First-principles data

We ran r²SCAN on interstitial O at the coincidence interface of NiAl(110) with bcc Ta(110) (energetically most stable site, one solute per 0.70 nm², matched 2:3 in surface cells, 0° rotated, Ta at 0.1% and 0.1% strain) (remark: an idealized interface, with no sites tried inside the Ta) and found that its shortest O–Ta interatomic distance involving the solute is 2.07 angstrom and its atomic volume of the O solute (Voronoi) is 10.8 Å3. We ran r²SCAN on aluminum-site lanthanum (La_Al) in normal spinel magnesium aluminate and found that its nearest-neighbor La-O distance (charge state +1) is 2.22 angstrom, its La displacement from the ideal lattice site, charge state +1 is 0.00 angstrom, its nearest-neighbor La-O distance (charge state 0) is 2.29 angstrom and its La displacement from the ideal lattice site, charge state 0 is 0.02 angstrom. We ran DLPNO-CCSD(T)/CBS//B3LYP-D4 plus ωB97M-V/SMD solvation on H3O⁺-assisted hydrolysis of Ga(OH)2(H2O)–AsH2 (a cluster mimicking GaAs) at the Ga–As bond in water (no further explicit waters, etchant at 1 mol/L, hydrolysis) (remark: this method missed its lab check; the change with temperature is unreliable; the metal has fewer neighbors than in many solids, so may react far more easily than its film; the metal may hold too few waters; with so few waters the separated reactants lie too high, so the etchant seems too reactive; ωB97M-V's barriers on metals are below measured ones) and found that its log10 of the Eyring rate constant per bond (s⁻¹) at 80 °C and 1 M etchant is 0.4 and its log10 of the Eyring rate constant per bond (s⁻¹) at 160 °C and 1 M etchant is 2.8. We ran r²SCAN on the recoil ejection of F from the surface of clean Si(100)-p(2×2) buckled-dimer surface after addition of 3.4 HF per nm² (outermost F atom with 1 F-Si bond to the surface, recoil along the outward surface normal, 1.18 nm² cell, 0 K) and found that its initial length of the F–Si bond to the surface is 1.62 angstrom and its atoms-in-molecules (AIM) charge on the kicked F before the impulse is -0.86 e.